DFT results

Al2CoFeRh2Ti2 in P-4m2, no. 115; r2SCAN; modulus of rigidity (G) 119 GPa; modulus of elasticity in tension 298 GPa; Poisson ratio (ν) 0.25; density 7.43 g cm⁻³; bulk modulus 202 GPa; universal elastic anisotropy index 0.05
LiNa2O4U in I4/mmm, no. 139; r2SCAN+U; absolute value of the spin moment μS at the U site (SOC included) 0.78 μ_B
Ag2OsSc8 in C2/m, no. 12; r2SCAN; principal EFG component Vzz at the Ag site -8.85 ×10²¹ V/m²; EFG asymmetry (Ag) 0.25
La6SSe5 in C2/m, no. 12; r2SCAN+rVV10; density of states at the Fermi energy 0.58 per eV per atom